Calculated properties

At the r²SCAN+rVV10 level, the reaction O-H* + Si3H8 → O-SiH(SiH3)2* + H2 on a-HfO2 slab with 6.7 surface OH per nm² (1.19 nm² surface unit cell) (remark: one patch of a glass that a learned potential made) shows a length of the new Si-O bond in the product of 1.63 Å. At the transition-state theory on r²SCAN+rVV10 level, (1,3-cyclohexadiene)(methylcyclopentadienyl)iridium adsorbed on a full inhibitor layer of (dimethylamino)trimethylsilane (bound by SiMe3(NMe2) + H* → SiC3H9* + C2H7N; 2.8 per nm²) on a-SiO2 slab with 4.1 surface OH per nm² (10 Pa gas pressure, 1.45 nm² cell) (remark: not checked against measurements; one patch of a glass that a learned potential made; the slab has a lower form; with estimated vibrations) shows a log10 of the equilibrium fractional coverage by the intact molecule, ignoring reactions (250 °C) of -9.2. According to transition-state theory on rev-vdW-DF2//r²SCAN+rVV10, the reaction C4H9S* + H2 → BuSH + H* at a full inhibitor layer of butanethiol (bound by BuSH → C4H9S* + ½ H2; 6.1 per nm²) on bare W(110) (1.48 nm² cell, gas at 10 Pa) (remark: r2SCAN+rVV10 missed its lab check on layers' densities and losses; a higher saddle may lie on the way; a lower path may exist; the loss may only thin the layer) has a log10 of the net rate per site in s⁻¹, ignoring competing reactions (150 °C) of -17.7, a log10 of the net rate per site in s⁻¹, ignoring competing reactions (250 °C) of -12.2, a log10 of the net rate per site in s⁻¹, ignoring competing reactions (350 °C) of -9.0 and a log10 of the net rate per site in s⁻¹, ignoring competing reactions (450 °C) of -6.7. According to transition-state theory on rev-vdW-DF2//r²SCAN+rVV10, the reaction Co(CO)3(NO) → O* + C3CoNO3* on TiN (100), bare (10 Pa gas pressure, 1.16 nm² cell) (remark: this method missed its lab check on sticking probabilities; its electronic state is in doubt; other bonds change too) has a log10 of the reverse rate constant in s⁻¹ (250 °C) of 0.4 and a log10 of the reaction probability per collision (250 °C) of 0.0. At the transition-state theory on r²SCAN+rVV10 level, the reaction Ru(tmm)(CO)3 → Ru(tmm)(CO)2* + CO* (Ru(tmm)(CO)3 = tricarbonyl(trimethylenemethane)ruthenium) at a full inhibitor layer of pivalic acid (bound by tBuCOOH → C5H9O2* + ½ H2; 3.4 per nm²), less one molecule per cell, on bare (111) face of copper (10 Pa gas pressure, 1.48 nm² cell) (remark: not checked against measurements; an unconfirmed saddle; the inhibitors move aside, over an unknown barrier; with estimated vibrations) shows a log10 of the reverse rate constant in s⁻¹ (250 °C) of 7.4. According to transition-state theory on optB88-vdW//r²SCAN+rVV10, tetrakis(dimethylamido)hafnium adsorbed on a full inhibitor layer of aniline (bound by aniline → C6H6N* + ½ H2; 3.3 per nm²) on bare (10-10) face of ruthenium (10 Pa gas pressure, 0.92 nm² cell) (remark: not checked against measurements; crowded by its periodic images; its electronic state is in doubt; r2SCAN+rVV10's magnetism here may be an artefact; with estimated vibrations) has a log10 of the equilibrium fractional coverage by the intact molecule, ignoring reactions (250 °C) of -4.2.